Simulation summary

Compound & Symmetry & System & Functional & Remark & Result \\
\hline
LaCoIn5 & P4/mmm & neutral La-on-In antisite (12-fold site), 28-atom cell, from the pure elements & PET-OMat-S (machine-learned potential) & - & formation energy E$_{f}$ 1.09 eV \\
Sc2InAl2N5 & I4mm & Ti substituting for Sc (site 2 of 2), 1 in 10 & PBEsol & doubtful & total spin magnetic moment of the cell 0.330 μ_B; maximum local spin moment 0.117 μ_B \\
WO3 & Pbcm & - & r2SCAN & - & lattice parameter along the a axis 3.911 Å; unit cell dimension b 7.663 Å; length of lattice vector c 7.452 Å \\
WP2 & Cmc21 & Zn substituting for W, 1 in 12 & BLYP & - & DOS near E$_{F}$ (about ±0.4 eV) 0.236 states/eV per atom \\